First-principles data

B2GP-PLYP-D3(BJ)//ωB97X-D3(BJ) gives the gas-phase dissociative electron attachment e⁻ + AlCl3(NCMe) → AlCl2(NCMe)⁻ (as loosely held pieces) + Cl (NCMe: acetonitrile) (remark: not checked against measurements) a thermodynamic threshold (T = 0 K) of 3.41 eV.

PBE0-D3(BJ)//ωB97X-D3(BJ) predicts that the gas-phase dissociative electron attachment e⁻ + ZnEtBr → ZnBr + C2H5⁻ (remark: not checked against measurements) has a thermodynamic threshold (T = 0 K) of 3.15 eV.

PBE0-D3(BJ)//ωB97X-D3(BJ) predicts that the gas-phase dissociative electron attachment e⁻ + Nb(NtBu)(NEt2)2 → Nb(NEt2)2 + NtBu⁻ (remark: not checked against measurements) has a thermodynamic threshold (T = 0 K) of 4.94 eV.

CCSD(T)//ωB97X-D3(BJ) predicts that the gas-phase dissociative electron attachment e⁻ + MoF5(OH) → MoF4(OH) + F⁻ (remark: not checked against measurements; some of this molecule's thresholds have a large triples correction) has a thermodynamic threshold (T = 0 K) of 0.13 eV.

PBE0-D3(BJ)//ωB97X-D3(BJ) predicts that SnO⁺ formation from gas-phase SnOF (e⁻ + SnOF → SnO⁺ + F + 2e⁻) (remark: not checked against measurements) has a thermodynamic threshold (T = 0 K) of 12.50 eV.

B2GP-PLYP-D3(BJ)//ωB97X-D3(BJ) gives the gas-phase dissociative electron attachment e⁻ + AlCl(OEt) → AlCl⁻ + OEt (remark: not checked against measurements; a structure keeps a stray imaginary mode) a thermodynamic threshold (T = 0 K) of 2.78 eV.

PBE0-D3(BJ)//ωB97X-D3(BJ) predicts that the reaction RuFCl(g) + e⁻ → RuCl⁺(g) + F⁻(g) + e⁻ (remark: not checked against measurements) has a thermodynamic threshold (T = 0 K) of 9.74 eV.

PBE0-D3(BJ)//ωB97X-D3(BJ) predicts that the gas-phase dissociative ionization e⁻ + Mo(cod)(CO) → Mo(CO)⁺ + cod + 2 e⁻ (cod: 1,5-cyclooctadiene) (remark: not checked against measurements) has a thermodynamic threshold (T = 0 K) of 9.26 eV.

r²SCAN-D4//ωB97X-D3(BJ) gives the gas-phase electron-impact dissociative ionization ZnCl₂(OH₂) + e⁻ → H₂O⁺ + ZnCl₂ + 2e⁻ (remark: not checked against measurements) a thermodynamic threshold (T = 0 K) of 12.93 eV.

r²SCAN-D4//ωB97X-D3(BJ) predicts that the gas-phase dissociative ionization e⁻ + AlMe2(dmae) → AlMe(dmae) + CH3⁺ + 2 e⁻ (dmae: 2-dimethylaminoethoxo) (remark: not checked against measurements) has a thermodynamic threshold (T = 0 K) of 13.56 eV.

ωB97M-V//ωB97X-D3(BJ) predicts that the gas-phase dissociative ionization e⁻ + InClI2 → InI2⁺ + Cl + 2 e⁻ (remark: not checked against measurements) has a thermodynamic threshold (T = 0 K) of 11.03 eV.

B2GP-PLYP-D3(BJ)//ωB97X-D3(BJ) gives the gas-phase dissociative electron attachment e⁻ + Zr(NHMe)4 → Zr(NHMe)3 + NHMe⁻ (remark: not checked against measurements) a thermodynamic threshold (T = 0 K) of 3.62 eV.